DFT results

* 3C-aluminum nitride, Ge(Al) center, 1 in 27: DFT (PBE) (remark: doubtful) net spin moment of the cell 0.407 μB, largest spin moment on one atom 0.003 μB
* Hg5S4Te (I-4m2), P substituting for Te, 1 in 5: LAK (remark: doubtful: the moment doesn't fit the electron count, so bands are partly filled on this k-mesh) net spin moment of the cell 0.750 μB, largest spin moment on one atom 0.092 μB
* Zr2TiGeO8 (Cm), N substituting for O (site 6 of 8), 4.17% N: DFT (PBEsol) net spin moment of the cell 0.999 μB, largest spin moment on one atom 0.480 μB
* w-boron nitride, S(N) center, 1 in 18: r2SCAN meta-GGA (remark: doubtful) net spin moment of the cell 0.312 μB, largest spin moment on one atom 0.018 μB
* Mg3Zn2O5 (R-3m), V(Zn) (q = 0) center, 40-atom cell: DFT (PBEsol) net spin moment of the cell 1.942 μB, largest spin moment on one atom 0.192 μB
* RbO3Cl (R3m), Sr substituting for Rb, 25% Sr: MS2 net spin moment of the cell 1 μB, largest spin moment on one atom 0.079 μB
* Al3P2As (C222), neutral As-on-Al antisite (next to 2 As and 2 P), 24-atom cell: r2SCAN meta-GGA (remark: doubtful) net spin moment of the cell 0.148 μB, largest spin moment on one atom 0.019 μB
* SnSi7 (P-4m2), P(Si) center (site 3 of 4), 1 in 28: DFT (PBE) (remark: doubtful) net spin moment of the cell 0.401 μB, largest spin moment on one atom 0.016 μB